Computed values

We ran r2SCAN on an unrelaxed geometry taken from a crystal on gaseous Ni(tmeda)(acac)2 (from the crystal with space group Pc, 2 formula units per primitive cell) and found that its energy of the S = 0 state relative to the S = 1 state is 176 kJ/mol.